Simulation summary

Calculations on a Ga atom (bonded to 4 O; 3.15 Å from the defect) at an O vacancy (charge 0; the missing O was bonded to 2 In, 1 Ga and 1 Zn; nearest metals Ga at 1.4 Å, Zn at 1.6 Å, In at 2.5 Å, In at 2.9 Å and Ga at 3.1 Å) in low-density amorphous InGaZnO4 (5.53 g/cm³) with HSE06 on r²SCAN geometries (remark: such values missed their lab check; a learned potential made the glass; the sign means little, as η is near 1) yield a quadrupole interaction constant C_Q of the ⁷¹Ga nucleus of -26.6 MHz.